Calculated properties

Q: What does rev-vdW-DF2 on r2SCAN+rVV10 geometries give for one HF molecule in hydrogenated amorphous carbon (a-C:H, 36 at.% H, C96H54 cell) (one cell's permeation bottleneck, inside a ring of 21 C, center 1.37 Å from the nearest original glass atom position, tightest contact 1.56 Å from H to H) (remark: not checked against measurements; the glass is a bond-switching model)?
A: The barrier to permeation (highest point of the easiest path through the glass, relative to the free gas) is 0.65 eV and the barrier to diffusion (highest point of the easiest path through the glass, relative to the lowest site) is 1.22 eV.

Task: estimate the r2SCAN+rVV10 result for one NH3 molecule in amorphous SiO2 with one OH group to six Si (modelled as Si36O75H6) (at one cell's bottleneck, in a ring of 11 Si and 11 O atoms, centred 2.04 Å from the nearest atom of the undisturbed glass, closest contact H to O 2.18 Å) (remark: not checked against measurements; the glass is a bond-switching model; one of the path's saddles is unconfirmed, so the barrier may be too low; a lower path may be missing).
Answer: barrier to permeation (highest point of the easiest path through the glass, relative to the free gas) -0.11 eV, barrier to diffusion (highest point of the easiest path through the glass, relative to the lowest site) 0.73 eV and zero-point correction to the barrier to permeation 0.06 eV